With r2SCAN meta-GGA, we obtain for an O atom (bonded to 1 In, 1 Ga and 1 Zn; 3.47 Å from the defect) at interstitial H (charge -1; as H on metal; nearest metals Ga at 1.6 Å, Zn at 3.1 Å, Zn at 3.2 Å, Ga at 3.2 Å and Zn at 3.3 Å) in InGaZnO$_4$ (amorphous, low density, 5.24 g/cm³) (remark: not checked against measurements; a learned potential made the glass; usually not the lowest form at this charge; without the cell's charged background, about 0.2 eV higher per unit of positive charge; with the core hole its sign may differ) an initial-state O 1s binding-energy shift (relative to its element's mean in the defect-free film) of -0.61 eV and an initial-state O 1s binding-energy shift (relative to the same atom without the defect) of -0.01 eV.